Simulation summary

At the PBEsol level, O substituting for N (site 5 of 5) in ZrNb5CN5 [P3m1] (20% O) shows a DOS within ~0.4 eV of EF of 0.281 states/eV per atom.
At the MS2 level, Cu substituting for Fe in BaFe2Al9 [P6/mmm] (25% Cu) shows a DOS within ~0.4 eV of EF of 0.284 states/eV per atom.
At the r2SCAN level, Zr at the Nb position (ZrNb) in BaNbS3 [P63/mmc] (1 in 6) (remark: doubtful) shows a DOS within ~0.4 eV of EF of 0.182 states/eV per atom.
At the LDA level, Ni3AgAl4 [Cmmm] shows a DOS within ~0.4 eV of EF of 0.324 states/eV per atom.
At the r2SCAN level, Bi at the Ge position (BiGe) in Ta2W3Ge2Si8 [Fmm2] (25% Bi) shows a DOS within ~0.4 eV of EF of 0.239 states/eV per atom.
At the PBEsol level, TiAu2 [I4/mmm] (under -0.8% of biaxial strain in the (001) plane) shows a DOS within ~0.4 eV of EF of 0.636 states/eV per atom, a spin polarization around the Fermi energy of 21.00 % and a maximum local spin moment of 0.239 μB.
At the PBE level, a neutral Al vacancy (site 1 of 2) in TiCo3Al2 [Pmma] (24-atom cell) shows a DOS within ~0.4 eV of EF of 0.503 states/eV per atom.
At the PBE level, Se at the Te position (SeTe) (next to 3 Pt) in PtPdTe4 [P-3m1] (1 in 16) shows a DOS within ~0.4 eV of EF of 0.424 states/eV per atom.
At the RPBE level, Fe3CoB2 [Fmm2] (under +1.6% of biaxial strain in the (010) plane ({110} on the underlying tetragonal axes)) shows a DOS within ~0.4 eV of EF of 0.736 states/eV per atom, a spin polarization around the Fermi energy of -16.13 % and a maximum local spin moment of 1.899 μB.
At the vdW-DF-cx level, HfZr2N3 [P-3m1] shows a DOS within ~0.4 eV of EF of 0.308 states/eV per atom.
At the PBE level, B substituting for C (next to 6 W) in TiW3C2N2 [P3m1] (1 in 8) shows a DOS within ~0.4 eV of EF of 0.293 states/eV per atom.
At the PBE level, a neutral vacant C site (VC) (site 3 of 5) in HfTa3WC5 [Cm] (30-atom cell) shows a DOS within ~0.4 eV of EF of 0.320 states/eV per atom.
At the PBE level, a neutral vacant O site (VO) (next to 2 Ru) in Sr2TiRuO6 [P4/mmm] (30-atom cell) shows a DOS within ~0.4 eV of EF of 0.523 states/eV per atom.
At the PBE level, Ge at the P position (GeP) in a sheet of MnPTe3 (1 in 6) shows a DOS within ~0.4 eV of EF of 0.474 states/eV per atom, a spin polarization around the Fermi energy of 36.51 %, a net magnetic moment of the simulation cell (spin only) of 25.09 μB and a maximum local spin moment of 3.916 μB.
According to PBEsol, Si at the Al position (SiAl) (site 1 of 2) in hexagonal Laves phase zirconium dialuminide (1 in 24) has a DOS within ~0.4 eV of EF of 0.370 states/eV per atom.
According to LDA, S at the F position (SF) in InH2F [P4/mmm] (1 in 8) has a DOS within ~0.4 eV of EF of 0.109 states/eV per atom.
According to r2SCAN, the (010) surface of monoclinic NbTe2 [C2/m] (3.6 Å film) has a DOS within ~0.4 eV of EF of 0.716 states/eV per atom.
According to PBE+D3(BJ), ordered Sn0.375Si0.125Ge0.5 [P-43m] has a DOS within ~0.4 eV of EF of 0.070 states/eV per atom.
At the LDA level, Mn at the Co position (MnCo) in CoNiB [Ima2] (12.5% Mn) shows a DOS within ~0.4 eV of EF of 1.013 states/eV per atom, a spin polarization around the Fermi energy of -17.23 %, a net magnetic moment of the simulation cell (spin only) of 5.843 μB and a maximum local spin moment of 2.427 μB.
At the PBE level, S at the C position (SC) in Zr3CN [R3c] (12.5% S) shows a DOS within ~0.4 eV of EF of 0.586 states/eV per atom.
According to PBEsol, W3Ag [P2/m] has a DOS within ~0.4 eV of EF of 0.637 states/eV per atom.
At the SCAN level, Cs4PBr [R-3m] shows a DOS within ~0.4 eV of EF of 0.187 states/eV per atom.
According to vdW-DF, a neutral vacant Sr site (VSr) in Sr2ZrRuO6 [I4/m] (30-atom cell) has a DOS within ~0.4 eV of EF of 0.256 states/eV per atom, a spin polarization around the Fermi energy of -24.34 %, a net magnetic moment of the simulation cell (spin only) of 7.902 μB and a maximum local spin moment of 1.668 μB.
At the vdW-DF-C09 level, HfTa2C3 [Immm] shows a DOS within ~0.4 eV of EF of 0.276 states/eV per atom.